Computed values

1. α-cristobalite SiO₂(101) slab terminated with F at an areal density of 4.9 nm⁻², etch step (*O)3SiF + HCl(g) → (*O)2SiClF + *OH (HCl breaking the Si-O back bond), A_cell = 1.63 nm²: RPBE//r²SCAN+rVV10 (remark: r2SCAN+rVV10 missed its lab check on barriers) energy barrier from the adsorbed reactants to the transition state 1.51 eV, transition-state energy relative to the separated reactants 1.62 eV, Ea (reverse) 0.28 eV, overall forward barrier (maximum energy rise between any two states in reaction order) 1.62 eV